We ran r²SCAN+rVV10 on Cu(001) on CaWO4(001) (scheelite structure) (remark: this method failed a lab check: a work of adhesion's change between two substrates) and found that its work of separation is 0.60 J/m², its work of adhesion (at most twice the metal's surface energy) is 0.60 J/m² and its contact angle is 135 degrees.
When GaAs covered by a-HfO2 is calculated with r²SCAN with hybrid band edges, after melting in r²SCAN (remark: this method failed its lab check), the electron barrier is 2.107 eV and the hole barrier is 2.893 eV. As measured, the interface of GaAs with HfO2 has a valence band offset of 2.59 eV (GaAs's edge is the higher, film, HR-XPS core-level). As measured, the interface of HfO2 with GaAs has a conduction band offset of 1.9 eV (in size).
When cubic InSb(110) grown on cubic CeO2(110) is calculated with r²SCAN+rVV10, the work of separation is 0.42 J/m², the shortest distance across is 2.04 Å and the interface dipole is 0.63 eV.
When Zn on InP(001) is calculated with DFT-r2SCAN, the interface energy is 0.53 J/m².